bare Si(100), with buckled dimers (p(2×2)), band of the N-C stretch of CH2 bonded to C and N (mixed with the rock of CH3 bonded to C; the lower in wavenumber of 2 such; 2 modes per cell) at the reacting site after the step Hf(NEtMe)4 → Hf(NEtMe)3* + NEtMe*, 1.2 nm² cell by DFT (PBEsol) (remark: the product may have lower forms) => intensity-weighted band center in the harmonic approximation 846 cm^-1
alpha-quartz silicon(IV) oxide, complex formed by substitutional P on the Si site and substitutional N on the O site, charge 0, C1 symmetry, local vibrational mode: the highest of 3, shared by the defect's P and N by RPBE at r²SCAN's lattice (remark: its lab check passed, but had no case like this) => wave number within the harmonic approximation 1353 cm^-1
adsorbate-free β-Si$_{3}$N$_{4}$(0001) surface, band of the N-C stretch of CH2 bonded to C and N (mixed with the rock of CH3 bonded to C; the 3rd highest in wavenumber of 3 such; one mode per cell) at the reacting site after the step Hf(NEtMe)4 → Hf(NEtMe)3* + NEtMe*, cell area 1.5 nm² by rev-vdW-DF2 (remark: such values missed their lab check in r2SCAN+rVV10; the product may have lower forms) => wave number (harmonic) 802 cm^-1
monoclinic hafnium(IV) oxide, complex formed by substitutional Mg on the Hf site and substitutional C on the O site, charge +2, at a 3-fold site of O, C1 symmetry, local vibrational mode: the 2nd highest of 3, mainly a stretch of O-C by RPBE at r²SCAN's lattice (remark: its lab check passed, but had no case like this) => wave number within the harmonic approximation 1068 cm^-1
hydroxylated α-Al2O3(0001), with 15.3 bridging OH per nm², band of the bend of OH bonded to two Al (the 3rd highest in wavenumber of 3 such; one mode per cell) at the reacting site before the step O-H* + MoOCl4 → O-MoOCl3* + HCl, 1.4 nm² cell by r²SCAN+rVV10 (remark: such values missed their lab check in r2SCAN+rVV10; less sure, as it couples to atoms that were held) => wave number (harmonic) 755 cm^-1, harmonic vibrational frequency upon H-to-D isotopic substitution 604 cm^-1